Computed values

When the reaction N-H* + N-Ti(OiPr)3* → (N)2Ti(OiPr)2* + iPrOH (later ligand exchange; following N-H* + Ti(OiPr)4 → N-Ti(OiPr)3* + iPrOH; the grafted Ti is bonded to one NH of the surface) on β-Si$_{3}$N$_{4}$(0001) surface with 6.0 NH$_{2}$/nm² and 6.0 NH/nm² (1.50 nm² supercell) is calculated with transition-state theory on r2SCAN+rVV10 (remark: this method missed its lab check on barriers; may be largely strain; the products lie above the transition state), the log_10 of the elementary rate constant k in s⁻¹ for passage over the barrier at T = 100 °C is -2.1, the log_10 of the elementary rate constant k in s⁻¹ for passage over the barrier at T = 200 °C is 0.9, the log_10 of the elementary rate constant k in s⁻¹ for passage over the barrier at T = 300 °C is 2.8 and the log_10 of the elementary rate constant k in s⁻¹ for passage over the barrier at T = 400 °C is 4.2.
We ran DFT (LDA) on SrZrO$_{3}$ perovskite (2 Ta_Zr + 1 Sr vacancy per 8 f.u.) (minimum-energy configuration among those sampled, fully optimized, P1 symmetry, a ≤ b ≤ c in pseudocubic notation) (remark: not checked against measurements; includes local shifts around the defects) and found that its mean polar off-centring of zirconium along the a axis is 0.001 Å, its site-averaged Zr polar displacement δ$_{b}$ is 0.010 Å and its mean polar off-centring of zirconium along the c axis is 0.025 Å.
We ran r2SCAN+rVV10 on the reaction Zn(CH3)2(g) → ZnCH3* + CH3* (dissociative adsorption; ZnCH3 goes to the As atom and CH3 to the Ga atom) at two bonded surface atoms (bare Ga and bare As) on bare GaAs(111)A-(2×2) (1.66 nm² surface cell) and found that its difference in zero-point energy between the transition state and the adsorbed state is 0.00 eV, its zero-point energy correction to the transition-state energy relative to the separated reactants is 0.03 eV, its zero-point energy correction to the adsorption energy before reaction is 0.03 eV and its zero-point vibrational contribution to the energy of reaction, with the separated reactants as the zero of energy and the product as the final state is 0.05 eV.
When CHC-precovered Ir(211) (3.7 CHC per nm²) with adsorbed CN (surface cell area 1.09 nm²) is calculated with rev-vdW-DF2 (remark: the search may have missed a lower arrangement of the layer), the nearest surface Ir distance from adsorbate C is 1.96 Å, the nearest surface Ir distance from adsorbate N is 2.40 Å and the C–N bond distance in the adsorbate is 1.20 Å.
When a Re$_{\mathrm{Si}}$ center in 4H-silicon carbide (4H phase, 1×10²⁰ defects/cm³ on Si h sites, +1 charge state, spin moment 2 μ$_{B}$ each, excluding scattering by free carriers) is calculated with PBEsol (partly with r2SCAN force constants) + T-matrix and Boltzmann transport (remark: the same calculation in r2SCAN missed its lab check on dopants that give free carriers; the defect's scattering is probably a little low; leaves out scattering by the defect's spin or reorientation; from a small supercell, whose images affect the defect strongly), the average phonon-defect scattering rate at 2 THz is 5.8 ns⁻¹, the average phonon-defect scattering rate at 3 THz is 180 ns⁻¹, the average phonon-defect scattering rate at 4 THz is 450 ns⁻¹, the average phonon-defect scattering rate at 6 THz is 77 ns⁻¹, the average phonon-defect scattering rate at 8 THz is 74 ns⁻¹ and the average phonon-defect scattering rate at 12 THz is 86 ns⁻¹.
We ran DFT-HSE06 on the V$_{\mathrm{Ge}}$–V$_{\mathrm{Ge}}$ pair in germanium-I (lowest-energy configuration for each charge state) (remark: the spin is unsure) and found that its relaxation volume in charge state 0 is -26.5 Å3, its formation energy sensitivity to equibiaxial tensile strain in the (001) plane for the defect with charge 0, ∂E$_{form}$/∂ε is 156 meV/%, its minimum ∂E$_{form}$/∂ε over orientations, uniaxial tension along [110] with lateral relaxation, charge state 0 is 21 meV/% and its strain sensitivity of the defect formation energy under [110] uniaxial tensile stress, signed maximum over orientations (q = 0) is 132 meV/%.
When a Cd$_{\mathrm{Al}}$ center in YAG (YAG) (space group Ia$\bar{3}$d, No. 230) (Wyckoff 16a site, 6-fold coordinated by O, mean neighbour distance 1.92 Å) is calculated with DFT-HSE06 (remark: a lower state may be missing; a further charge may be stable; not checked against measurements), the highest stable charge state is 1 e and the lowest stable charge state is -1 e.
When Mn on C's site in C (space group Fd-3m) (net spin 2 μB at charge +1 and 1 μB at charge 0) is calculated with DD-r2SCAN (remark: such values missed their lab check), the Franck–Condon energy E$_{FC}$ in final charge state +1, from the ground-state geometry of initial charge state 0 is 0.06 eV, the Huang–Rhys factor S for relaxation in charge state +1 from the geometry of charge state 0 is 0.53, the accepting-mode phonon energy ħΩ for charge state +1, along the +1/0 configuration coordinate is 111 meV, the Franck–Condon energy E$_{FC}$ in final charge state 0, from the ground-state geometry of initial charge state +1 is 0.06 eV, the Huang–Rhys factor S for relaxation in charge state 0 from the geometry of charge state +1 is 0.53 and the accepting-mode phonon energy ħΩ for charge state 0, along the +1/0 configuration coordinate is 113 meV.
We ran DFT-r2SCAN on a free-standing 1.01 nm diameter [110] nanowire of ScAl (space group Pm-3m) (20 atoms per repeat, as Al10Sc10, 300 K, current along the wire) (remark: not checked against measurements; magnetic here, unlike the bulk, perhaps spuriously) and found that its ballistic conductance G$_{b}$ with E$_{F}$ shifted by -0.2 eV is 2.61 G₀, its ballistic conductance G$_{b}$ with E$_{F}$ shifted by -0.1 eV is 1.56 G₀, its ballistic conductance G$_{b}$ with E$_{F}$ shifted by +0.1 eV is 1.62 G₀ and its ballistic conductance G$_{b}$ with E$_{F}$ shifted by +0.2 eV is 2.81 G₀.
We ran rev-vdW-DF2 on the reaction CH3OH* → CH3* + OH* on Ru(10-15) precovered with 0.6 cymene per nm² (1.69 nm² cell, cymene: p-cymene) (remark: not checked against measurements; the search may have missed a lower arrangement of the layer) and found that its ΔE$_{rxn}$ (species adsorbed separately) is -1.36 eV.
When a Cr$_{\mathrm{Zn}}$ center in wurtzite zinc oxide (charge state +2, 2 unpaired electrons) is calculated with DFT-HSE06, the shortest Cr–O distance around Cr (×4) is 1.79 Å and the radial force constant k$_{r}$ between Cr and each of its 4 nearest O neighbours is 15.0 eV/Å².
We ran r2SCAN+rVV10 on the removal of one surface atom as TiF4(g) on hydroxylated tetragonal SrTiO$_{3}$(001) (SrO termination, reconstructed) with Sr-Sr bridging OH and lattice OH, after adsorbing 6.6 HF per nm² (1.21 nm² surface cell) (remark: not checked against measurements; a rebuilt layer, which a real surface needn't reach; an upper bound) and found that its E$_{rem}$, lowest value among the sites found, any ligands sourced from the surface is 6.99 eV.
When the reaction Al(C2H5)2(EtCp)* → Al(C2H5)2* + (EtCp)* on Al-terminated Ni2Al3(10-11) is calculated with rev-vdW-DF2 (remark: this method puts whole depositions too far uphill; an adsorbate's ring lies on the surface, and has nearly left its metal), the ΔE$_{rxn}$ (species adsorbed separately) is -0.52 eV.
We ran DD-PBE0 on HSE06 geometries on Ag on Al's site in α-Al2O3 (space group R-3c) (charge 0, spin 1, about C3 symmetry, nucleus: Al with 6 O at 1.86 to 1.99 Å, 2.72 Å from the atom with the most spin) and found that its aluminum-27 nuclear quadrupole coupling eQV_zz/h is 3.29 MHz and its net unpaired spin inside the atomic Voronoi polyhedron is -0.005 electrons.
We ran LAK on r2SCAN geometries on an O atom (bonded to 2 Ga and 1 Zn at 1.84 to 2.05 Å) in amorphous ternary oxide containing gallium and zinc in a mole ratio of 2 to 1 (pristine structure from quench run 3) (remark: such values missed their lab check; a learned potential made the glass) and found that its ¹⁷O quadrupolar coupling constant C_Q is 5.97 MHz.
We ran r2SCAN+rVV10 on polar o-ZrO$_{2}$ co-doped on the cation sublattice with Sc (3.12%) and V (3.12%) (unstressed, one Zr$_{30}$ScVO$_{64}$ SQS, uniform polarization inversion, SA-type oxygen displacement across the cation planes, Pbcm structure on the path) (remark: this method missed its lab check; real films switch at far lower fields) and found that its E$_{c}$,int from the path's maximum slope, forward direction is 12.0 MV/cm and its E$_{c}$ (intrinsic, max. path slope, backward) is 12.1 MV/cm.
When a surface Ta atom (bonded to H and 5 N; 0.6 Å below the adsorbate-free surface's top heavy atom) beside intact adsorbed SiH(NMe2)3 on clean, distorted cubic TaN(100) surface (surface coverage 0.65 nm⁻²) is calculated with r2SCAN ΔSCF on r2SCAN+rVV10 geometries (remark: its lab check passed, but had no case like this; the thin slab distorts; the surface is metastable, as it has a lower form; the slab is probably too thin, so it may be 0.4 eV off), the Ta 4f7/2 chemical shift referenced to the substrate's own Ta 4f7/2 line is -0.17 eV, the initial-state contribution to the Ta 4f7/2 core-level shift relative to the substrate peak is -0.32 eV and the Ta 4f7/2 core-level shift from the substrate line (final-state part only) is 0.15 eV.
When an O atom (bonded to 2 Ga and 2 Zn; to 2 Ga and 1 Zn without the defect; 3.68 Å from the defect) at an O vacancy holding one H (charge -1; as H on metal; the missing O was bonded to 1 Ga and 3 Zn; nearest metals Ga at 1.6 Å, Zn at 1.8 Å, Zn at 2.1 Å, Zn at 2.7 Å and Ga at 3.2 Å) in amorphous ternary oxide containing gallium and zinc in a mole ratio of 1 to 5 is calculated with LAK on r2SCAN geometries (remark: such values missed their lab check; a learned potential made the glass; metals trap two of the electrons, and in HSE06 such forms are almost never as stable as charge +1), the ¹⁷O quadrupolar coupling constant C_Q is -3.66 MHz.
We ran rev-vdW-DF2 on r2SCAN+rVV10 geometries on the reaction Si-CH3 + CH3OH → Si-OCH3 + CH4 of one molecule with one Si-CH3 bond in organosilicate glass (SiCOH) with one methyl group to three Si (modelled as Si30C10O55H30) (at one 1.84 Å bond picked as typical, with the attacked Si bonded to 3 O and 1 C, and the leaving C to 3 H and 1 Si at angles of 109°, 111° and 112° to the bond) (remark: the same calculation in r2SCAN+rVV10 missed its lab check on reaction energies; the glass is a bond-switching model) and found that its E$_{products}$ − E$_{reactants}$ (free molecule and empty glass as reactants, byproduct removed to the gas phase) is -1.17 eV.
We ran TASK on an N vacancy near the interface of SiO$_{2}$ on the polar faces of Al$_{0.25}$Ga$_{0.75}$N (3.9 Å into the Al0.25Ga0.75N from interface 1, the metal face, (0001), of Al0.25Ga0.75N against SiO2, at a site bonded to 2 Al + 2 Ga) (remark: one site in one model; shallow levels aren't counted; includes a wider rearrangement of the stack) and found that its preferred charge state in the p-type limit (Fermi level at the Al$_{0.25}$Ga$_{0.75}$N VBM) is 3 e and its lowest-energy charge state with the Fermi level at the Al$_{0.25}$Ga$_{0.75}$N CBM is -1 e.
We ran RPBE//rev-vdW-DF2 on SiH$_{2}$Cl$_{2}$* → SiH$_{2}$Cl* + Cl* on Br-precovered, Si-terminated tetragonal WSi$_{2}$(112) (6.4 Br/nm²) (surface cell area 1.24 nm²) (remark: the surface itself rearranges; the layer rearranges into a higher form than its reference, and a lower one may exist; the layer has a lower arrangement that the search missed) and found that its E$_{a}$ of the reverse step, with the products adsorbed apart as the reference is 1.72 eV.
When gaseous AlBr3(CO) (name: tribromo(carbonyl)aluminium) is calculated with binary-encounter-Bethe (BEB) theory on G0W0 levels//ωB97X-D3(BJ) (remark: not checked against measurements), the total ionization cross section at an incident electron energy of 12 eV is 0.733 Å², the total ionization cross section at an incident electron energy of 15 eV is 3.69 Å², the total ionization cross section at an incident electron energy of 20 eV is 8.10 Å², the total ionization cross section at an incident electron energy of 30 eV is 13.7 Å², the total ionization cross section at an incident electron energy of 50 eV is 17.6 Å² and the total ionization cross section at an incident electron energy of 70 eV is 17.9 Å².
We ran PW6B95-D3(BJ)//ωB97X-D3(BJ) on the gas-phase protolysis Pt(CH3O)(MeCp)(CH3)2 + CH3OH → Pt(CH3O)2(MeCp)(CH3) + CH4 (remark: the same calculation in ωB97M-V missed its lab check on transition metals' reaction enthalpies) and found that its enthalpy change from reactants to products at 298 K is 19.6 kJ mol⁻¹.
We ran r2SCAN with half a core hole on an O atom (neighbours Zn at 1.99 Å (which has 4 O), Zn at 2.02 Å (4 O), Zn at 2.02 Å (4 O), In at 2.21 Å (5 O); 2.44 Å from the defect) at an O vacancy (charge +2; the missing O was bonded to 2 In and 2 Zn; nearest metals Zn at 2.0 Å, In at 2.4 Å, Zn at 2.6 Å, In at 2.9 Å and Zn at 3.3 Å) in amorphous ternary oxide containing indium and zinc in a mole ratio of 1 to 5 (broadening = 1 eV, energy calibrated to expt. ZnO peak) (remark: such values missed their lab check; a learned potential made the glass) and found that its oxygen K-edge XAS onset (0.25 Mb cross-section threshold) is 530.93 eV, its normalized first moment of the O K-edge XAS spectrum over 528–548 eV is 538.64 eV, its energy of the 1st of 4 peaks in the oxygen K-edge X-ray absorption spectrum is 532.0 eV, its hν at the 2nd of 4 O K-edge absorption maxima is 534.6 eV, its energy position of peak 3 of 4 in the O K-edge absorption spectrum is 539.0 eV and its energy of the 4th of 4 peaks in the oxygen K-edge X-ray absorption spectrum is 546.0 eV.
We ran DD-r2SCAN on a Re$_{\mathrm{Cd}}$ center in zincblende cadmium telluride (space group F$\bar{4}$3m, No. 216) (total spin moment of 1 μB in the +2 charge state and 0 μB in the +1 charge state) (remark: such values missed their lab check) and found that its PL FWHM (0 K, electron capture, initial charge +2) is 0.12 eV and its luminescence band width at 0 K for capture of a hole by the defect with charge +1 is 0.11 eV.
We ran DFT-r2SCAN on an O atom (bonded to 3 In and 1 Zn; 3.71 Å from the defect) at interstitial H (charge -1; as H on metal; nearest metals Zn at 1.7 Å, In at 1.9 Å, In at 2.7 Å, In at 3.3 Å and Ga at 3.3 Å) in amorphous In-Ga-Zn oxide (In:Ga:Zn = 5:1:3) (remark: such values missed their lab check; a learned potential made the glass; usually not the lowest form at this charge) and found that its ¹⁷O quadrupolar coupling constant C_Q is 1.83 MHz and its asymmetry parameter η of the electric field gradient tensor is 0.52.
When gaseous BCl(NEtMe) (name: chloro(ethylmethylamido)boron) is calculated with binary-encounter-Bethe (BEB) theory on G0W0 levels//ωB97X-D3(BJ) (remark: this method missed its lab check), the maximum of the total ionization cross section σ$_{ion}$(E) for electron collisions is 16.4 Å².
When the Al$_{\mathrm{Si}}$–V$_{\mathrm{O}}$ pair in alpha-quartz silica (space group P3$_{2}$21, No. 154) (overall spin moment 0 μB when the defect charge is +1, 1 μB when it is 0, metastable arrangement when it is 0) is calculated with HSE06 + one-dimensional multiphonon theory (remark: one charge is never the lowest (negative U); one vibration describes it poorly; from an extrapolated curve; near or past the s-wave limit, so it only shows fast capture; such values missed their lab check badly, and real capture can be far faster), the electron capture cross-section σ$_{n}$ at room temperature via direct multiphonon emission, defect charge q = +1 before capture is 7.9e-12 cm², the electron capture cross-section σ$_{n}$ at 150 K via direct multiphonon emission, defect charge q = +1 before capture is 1.6e-11 cm², the electron capture cross-section σ$_{n}$ at 450 K via direct multiphonon emission, defect charge q = +1 before capture is 5.1e-12 cm², the direct multiphonon rate coefficient for electron capture at room temperature into the defect with initial charge q = +1 is 0.00013 cm³/s and the thermal activation energy of σ$_{n}$ near 300 K, electron capture at q = +1 is -0.03 eV.
We ran r2SCAN ΔSCF on r2SCAN+rVV10 geometries on a surface Zr atom (bonded to 8 O; 1.9 Å below the adsorbate-free surface's top heavy atom) beside intact adsorbed Si(nPr)(OMe)3 on hydroxylated monoclinic ZrO$_{2}$ ($\bar{1}$11) facet with 4.5 μ-OH groups per nm² (surface coverage 0.75 nm⁻²) (remark: its lab check passed, but had no case like this; a bond of the surface opens; less sure for a transition metal in a compound) and found that its Zr 3d5/2 chemical shift referenced to the substrate's own Zr 3d5/2 line is 0.21 eV, its initial-state contribution to the Zr 3d5/2 core-level shift relative to the substrate peak is 0.17 eV and its Zr 3d5/2 core-level shift from the substrate line (final-state part only) is 0.04 eV.
We ran rev-vdW-DF2 on an ordered monolayer of the amine C6H7N (R-NH2 → RNH2*, R = phenyl) on bare Ni(111) (3.21 molecules per nm², 1 per cell) (remark: not checked against measurements) and found that its energy change per molecule on reaction of the gas with the uncoated surface (negative if energy is released) is -1.16 eV, its area-normalised energy of reaction between the uncoated substrate and the vapour (negative when exothermic) is -3.7 eV/nm² and its Φ$_{bare}$ is 5.36 eV.
We ran r2SCAN+rVV10//rev-vdW-DF2 on the surface reaction SiH$_{2}$I$_{2}$* → SiHI$_{2}$* + H* over MnP-structured RhSi(011), Si-terminated, axes b < a < c, with a preadsorbed Cl density of 8.8 per nm² (surface cell area 1.58 nm²) (remark: not checked against measurements) and found that its ΔE$_{rxn}$ (species adsorbed separately) is -0.99 eV.
We ran RPBE on r2SCAN geometries on Sb$_{\mathrm{i}}$ diffusion in Ta$_{2}$AlC (space group P6$_{3}$/mmc, No. 194) (remark: not checked against measurements) and found that its migration barrier within the (001) plane is 1.13 eV, its upper bound on the migration barrier for three-dimensional diffusion is 8.16 eV and its formation energy of the highest transition state for Sb migration, referenced to bulk Sb is 4.39 eV.